Simulation summary

- solid Cr(C12H18)(CO)3 (C12H18 has SMILES Cc1c(C)c(C)c(C)c(C)c1C), molecular crystal, space group Pbca, Z = 8: PBE0-D4//rev-vdW-DF2 (remark: the same calculation in rev-vdW-DF2 missed its lab check on differences between like compounds) static sublimation energy (no vibrations) 109.1 kJ/mol, sublimation enthalpy at 298 K 104.3 kJ/mol, D4 dispersion part of the static sublimation energy 107.2 kJ/mol